First-principles data

crystal; space group; case; functional; remark; result
CdCN2 (cadmium cyanamide); R-3m, #166; (11-20) slab, 12.3 Å film; r²SCAN+D3(BJ); -; E_vac − E_CBM 2.51 eV
BiRhBr6; -; neutral Rh vacancy in a sheet, 32-atom cell, from the pure elements; PET-OMat-S (machine-learned potential); -; formation energy E_f 3.16 eV
ZnInGeAs3; Cm, #8; Bi-on-Zn substitution, 1 in 6; r2SCAN; -; energy of substitution 2.28 eV
MgMo3S4; P-1, #2; Sb-on-S substitution (site 3 of 4), 1 in 16; HSE06; -; "calculated largest energy gap near the Fermi level 1.432 eV; calculated ε(lowest unoccupied) − ε(highest occupied) 0.000 eV"
Na2FeSe2; Ibam; neutral Fe interstitial, 30-atom cell; HSE06; not the ground state; "total spin moment per cell 26 μB; max. atomic spin moment ms 3.482 μB"
ordered W0.5Mo0.5; -; thin (100)-oriented layer, about 8 Å thick; TASK; -; mean density of states in a window of roughly ±0.2 eV centred on EF 0.911 states/eV per atom
HfS2; R-3m; sheet, 3 layers; LDA; -; E_vac − E_CBM 5.49 eV
ordered CdAl0.75Ga0.25AsS; R3m, #160; -; r2SCAN; -; average electron effective mass 0.13 m_e